First-principles data

| compound | space group | system | functional | remark | result |
|---|---|---|---|---|---|
| AuZnAl4 | I41/amd | on the lattice of NiZnAl4 | r2SCAN | - | average DOS within approximately ±0.4 eV of the Fermi level 0.198 states/eV per atom |
| copper nickel tin antimonide Cu4Ni2Sn3Sb3 | R32, rhombohedral | +1% biaxial strain in the (11-20) plane | HSE06 | - | average DOS within approximately ±0.4 eV of the Fermi level 0.334 states/eV per atom; strain energy 1.417 meV per atom; mean in-plane stress (negative in compression) 1.181 GPa |
| Ti2Zr2N | P4/mmm | - | HSE12 | - | average DOS within approximately ±0.4 eV of the Fermi level 0.569 states/eV per atom |
| ordered Sn0.5Ge0.5MoO4 | Imm2, orthorhombic | - | BLYP | not the ground state | average DOS within approximately ±0.4 eV of the Fermi level 0.305 states/eV per atom; spin polarization near the Fermi level 15.37 %; max. atomic spin moment m_s 1.486 Bohr magnetons |
| niobium vanadium selenide NbVSe5 | Pnma, orthorhombic | - | HSE06 | - | average DOS within approximately ±0.4 eV of the Fermi level 0.260 states/eV per atom |
| Mn3Co intermetallic | Pm-3m, cubic | - | LDA | doubtful | average DOS within approximately ±0.4 eV of the Fermi level 1.376 states/eV per atom |
| titanium nickel silicide TiNi6Si4 | P-6m2, hexagonal | - | LDA | - | average DOS within approximately ±0.4 eV of the Fermi level 0.524 states/eV per atom |
| Pd3MgIn2 intermetallic | P-3m1, trigonal | - | HSEsol | - | average DOS within approximately ±0.4 eV of the Fermi level 0.283 states/eV per atom |
| Hg3Sb2AsP3 | P31m, trigonal | - | rVV10 | - | average DOS within approximately ±0.4 eV of the Fermi level 0.157 states/eV per atom; G_H 8.44 GPa; polycrystalline Young's modulus (Hill) 22.44 GPa; maximum phonon frequency at Γ (simulation cell) 351.9 1/cm; energy relative to the composition-weighted average of HgAsP and HgSbP in their P3m1 forms 3.816 meV per atom; VRH Poisson's ratio 0.329 |
| TaPt2 | I4/mmm | - | r2SCAN | - | average DOS within approximately ±0.4 eV of the Fermi level 0.360 states/eV per atom; maximum phonon frequency at Γ (simulation cell) 181.1 1/cm |
| YCoRuP2 | F222 | - | r2SCAN | - | average DOS within approximately ±0.4 eV of the Fermi level 0.471 states/eV per atom; maximum phonon frequency at Γ (simulation cell) 439.1 1/cm; energy relative to the composition-weighted average of YCo2P2 and YRu2P2 in their I4/mmm forms 60.57 meV per atom |
| ScPt2Zn3 intermetallic | Cmmm, orthorhombic | - | WC | - | average DOS within approximately ±0.4 eV of the Fermi level 0.502 states/eV per atom |
| ordered TaMo0.5W0.5S4 | P1, triclinic | - | optB88-vdW | doubtful: the cells may differ in a second way, such as a distortion that only some of them made, so their differences needn't come from the stated change | average DOS within approximately ±0.4 eV of the Fermi level 0.450 states/eV per atom |
| PtAu2Cu9 intermetallic | P-3m1, trigonal | - | HSE06 | - | average DOS within approximately ±0.4 eV of the Fermi level 0.196 states/eV per atom |
| CTiV | P-3m1, trigonal | 2 + 2 superlattice | r2SCAN | - | average DOS within approximately ±0.4 eV of the Fermi level 0.728 states/eV per atom; direction-averaged Drude plasma frequency 3.352 eV; ab-plane unscreened plasma frequency 3.472 eV; Drude plasma energy ħω_p along the c axis 3.098 eV; directionally averaged resistivity–mean free path product 13.98 10⁻¹⁶ Ω m²; ρ_0λ within the basal plane 13.07 10⁻¹⁶ Ω m² |
| lanthanum osmium silicide LaOsSi3 | Fmm2, orthorhombic | - | rMS-RPBEl | - | average DOS within approximately ±0.4 eV of the Fermi level 0.352 states/eV per atom |